First-principles data

monoclinic NiNb<sub>4</sub>C<sub>2</sub>S<sub>4</sub> [P2/m]
functional: DFT (r2SCAN)
DOS at the Fermi level: 0.29 per eV per atom

monoclinic PbPdBr<sub>6</sub> (lead palladium bromide) [C2/c]
functional: r2SCAN+rVV10
bulk modulus under hydrostatic loading: 15.7 GPa

AcI2Cl [Cmcm]
functional: r2SCAN+rVV10
energy above the convex hull: 41 meV per atom
cohesive energy: 4.19 eV atom⁻¹
ρ: 5.51 g/cm^3
formation energy per atom including spin-orbit coupling: -2.160 eV atom⁻¹

monoclinic Rb<sub>3</sub>CeY<sub>2</sub>S<sub>6</sub> (rubidium cerium yttrium sulfide) [C2/m]
functional: r2SCAN+rVV10
formation energy per atom: -2.16 eV atom⁻¹

La2Mg2Ru [I4/mmm]
functional: DFT (r2SCAN)
plasma frequency: 4.34 eV
√⟨v_F²⟩: 5.17 ×10⁵ m/s
electrical resistivity times electron MFP: 14.7 ×10⁻¹⁶ Ω m²
lowest plasma frequency ω<sub>p</sub>: 3.15 eV
largest principal plasma frequency: 4.82 eV
ρλ along the most favorable axis: 12.4 ×10⁻¹⁶ Ω m²

orthorhombic K<sub>5</sub>CrCl<sub>8</sub> (potassium chromium chloride) [Cmmm]
functional: hybrid DFT (HSE06)
theoretical band gap: 4.27 eV

triclinic C<sub>14</sub>H<sub>14</sub>Br<sub>4</sub>O<sub>5</sub> [P-1]
functional: r2SCAN+rVV10
valence-band separation E<sub>v1</sub> − E<sub>v2</sub>: 0.01 eV

TaNbS4 [Pm]
functional: r2SCAN+rVV10
volume per atom: 19.7 Å³ per atom

Y2H2S [P-3m1]
functional: DFT (r2SCAN)
volume per atom: 15.5 Å³ per atom

tetragonal Cs<sub>3</sub>VBr<sub>7</sub> (cesium vanadium bromide) [P4/mbm]
functional: r2SCAN+U+rVV10
energy above the convex hull: 48 meV per atom
ρ: 4.19 g/cm^3

triclinic intermetallic Fe<sub>4</sub>Ni<sub>7</sub>Pt [P-1]
functional: DFT (r2SCAN)
DOS at the Fermi level: 0.73 per eV per atom

Ni4Rh2Zn [C2/m]
functional: DFT (r2SCAN)
magnetic moment per atom: 0.63 Bohr magnetons per atom

trigonal Tl<sub>2</sub>Sn<sub>2</sub>Si<sub>2</sub>O<sub>7</sub> [P-3m1]
functional: DFT (r2SCAN)
electron effective mass in the ab plane: 0.41 m_0
effective mass of electrons along the crystallographic c axis: 0.68 m_0

tetragonal intermetallic Ca<sub>2</sub>YZn [P4mm]
functional: DFT (r2SCAN)
optical absorption per unit volume of a small spherical particle in water between 400 and 700 nm: 39 μm²/μm³
optical absorption per unit volume of a small spherical particle in water between 700 and 1350 nm: 6.3 μm²/μm³

monoclinic CH<sub>6</sub>N<sub>6</sub>O [P2<sub>1</sub>/c]
functional: hybrid DFT (HSE06)
theoretical band gap: 5.33 eV

orthorhombic Sr<sub>5</sub>Al<sub>2</sub>F<sub>16</sub> (strontium aluminum fluoride) [Ccce]
functional: DFT (r2SCAN)
m<sub>e</sub>*[100]: 0.56 m_0
effective mass of electrons along the crystallographic c axis: 0.58 m_0
electron effective mass along b: 0.62 m_0

NbNi2Pt8 [C2/m]
functional: DFT (r2SCAN)
Nb 4d partial density of states at the Fermi level per eV per Nb atom: 0.84
Ni 3d partial density of states at the Fermi level per eV per Ni atom: 1.30
Pt 5d partial density of states at the Fermi level per eV per Pt atom: 0.75

CsZn3F9 [P6/mmm, hexagonal]
functional: DFT (r2SCAN)
optical absorption per unit volume of a small spherical particle in water between 400 and 700 nm: 16 μm²/μm³
optical absorption per unit volume of a small spherical particle in water between 700 and 1350 nm: 45 μm²/μm³

rhombohedral YBO<sub>3</sub> [R-3c]
functional: r2SCAN shifted to the HSE06 gap
n(E ⊥ c) at 589 nm: 1.77
index of refraction along c at a wavelength of 589 nm: 1.72

hexagonal intermetallic SrAl<sub>3</sub> [P6<sub>3</sub>/mmc]
functional: DFT (r2SCAN)
ħω_p (intraband, unscreened): 4.97 eV
unscreened plasma energy (minimum over polarisation directions): 3.64 eV
lowest plasmon energy ħω_pl: 12.30 eV
localised surface plasmon Q factor (−ε<sub>1</sub>/ε<sub>2</sub>) for 633 nm light: 0.18
solar absorptance of an opaque sample: 38 %
daylight transmittance of a 10 nm film: 25 %

Ca2RhIr3Sn4 [P-4m2]
functional: DFT (r2SCAN)
volume per atom: 21.4 Å³ per atom

monoclinic intermetallic Sc<sub>3</sub>Zr<sub>8</sub> [C2/m]
functional: DFT (r2SCAN)
CIE 1976 lightness: 78
CIE 1976 a* coordinate: 3
color parameter b*: 3
CIE 1976 a,b chroma: 4

tetragonal BaPd<sub>4</sub>Ge<sub>4</sub> (barium palladium germanide) [I4/m]
functional: DFT (r2SCAN)
distance between the nearest palladium and germanium atoms: 2.50 Å
distance between the nearest barium and germanium atoms: 3.41 Å

tetragonal Rb<sub>2</sub>WMoN<sub>4</sub> (rubidium tungsten molybdenum nitride) [I-4]
functional: hybrid DFT (HSE06)
theoretical band gap: 0.00 eV

Cu2Sc2Ge4O13 [P21/m]
functional: DFT (r2SCAN)
K/G: 1.99
P-wave velocity V<sub>P</sub>: 5.70 km s⁻¹
transverse sound velocity: 3.13 km s⁻¹
average sound velocity: 3.49 km s⁻¹
θ<sub>Debye</sub>: 447 K
κ<sub>L</sub>,min: 1.2 W/mK

tetragonal intermetallic SrYAg [I4mm]
functional: DFT (r2SCAN)
bulk modulus: 35 GPa

orthorhombic MnInZrS<sub>3</sub> (manganese indium zirconium sulfide) [Cmcm]
functional: DFT (r2SCAN)
average Bader volume of Mn: 12.4 Å^3
average Bader volume of In: 26.1 Å^3
average Bader volume of Zr: 13.1 Å^3
average Bader volume of S: 26.0 Å^3

monoclinic CmPN<sub>2</sub> [C2/c]
functional: DFT (r2SCAN)
electron density-of-states effective mass: 1.1 m_0
conduction band effective density of states N<sub>c</sub> at 300 K: 3e+19 per cm³
energy of the next same-spin conduction band above the lowest conduction band: 0.44 eV
valence-band hole effective mass: 1.5 m_0
density-of-states mass m<sub>d</sub>* for holes: 5.1 m_0
hole effective density of states (Nv) at 300 K: 2.9e+20 per cm³

cubic Sc<sub>6</sub>Sn<sub>2</sub>B (scandium tin boride) [Fm-3m]
functional: DFT (r2SCAN)
spectral reflectance R(λ) at 450 nm: 45 %
spectral reflectance R(λ) at 550 nm: 49 %
spectral reflectance R(λ) at 633 nm: 48 %
spectral reflectance R(λ) at 650 nm: 49 %

SrGa4S7 [Pmn21]
functional: DFT (r2SCAN)
11 component of the elastic stiffness tensor in Voigt notation: 49.4 GPa
12 component of the elastic stiffness tensor in Voigt notation: 14.6 GPa
13 component of the elastic stiffness tensor in Voigt notation: 7.4 GPa
22 component of the elastic stiffness tensor in Voigt notation: 63.4 GPa
23 component of the elastic stiffness tensor in Voigt notation: 2.2 GPa
33 component of the elastic stiffness tensor in Voigt notation: 45.9 GPa

rhombohedral intermetallic SrRhInSn [R3m]
functional: DFT (r2SCAN)
In-site V<sub>zz</sub>: 17.3 ×10²¹ V/m²
electric field gradient asymmetry η at the indium nucleus: 0.00
abs(C<sub>Q</sub>) for In: 324 MHz
highest nuclear quadrupole resonance frequency of indium: 54.0 MHz
Sn-site V<sub>zz</sub>: 6.94 ×10²¹ V/m²
electric field gradient asymmetry η at the tin nucleus: 0.00

orthorhombic ErP<sub>5</sub>O<sub>14</sub>
functional: hybrid DFT (HSE06)
remark: 4f levels left out
theoretical band gap: 7.66 eV